Calculated properties

Compound  System  Theory  Remark  Neon partial charge from Bader analysis [e]  Largest single-atom displacement of the glass network [Å]  Energy cost of deforming the glass [eV]
amorphous Si2N2O network  one Ne atom, diffusion-path bottleneck for a single cell, surrounding ring of 5 Si, 4 N and 1 O, nearest atom of the undisturbed glass 1.61 Å from the centre, closest gas–glass pair Ne–O at 2.12 Å, evaluated at the transition state  r²SCAN+rVV10  a learned potential made the glass  -0.08  0.50  0.94
porous organosilicate glass (SiCOH) with two methyl groups to three Si (modelled as Si27C18O45H54)  one Ne atom, at one cell's lowest site, centred 2.82 Å from the nearest atom of the undisturbed glass, closest contact Ne to H 2.83 Å, at rest  r²SCAN+rVV10  the glass is a bond-switching model  -0.02  0.06  0.00